First-principles data

With r2SCAN meta-GGA, we obtain for Mg2CdGeO4 (Cm) an average distance from the Cd site to its 5 nearest neighbors of 2.231 Å.